Computed values

MoTiSe₃Te (P3m1), substitutional phosphorus on the selenium site (P_Se) (site 2 of 3), substitution level 1/12 by optB88-vdW -> D(E) averaged from about 0.4 eV below to about 0.4 eV above EF 0.457 states/eV per atom
MgZn2Se2Te (Imm2) by HSE06 -> calculated minimum vertical band gap 2.141 eV